DFT results

PET-OMAD-S (machine-learned potential) predicts that the (100) facet of Pd6CuAl2 (Fmmm) (4.0 Å thick film) has a specific surface energy of 1.71 J/m².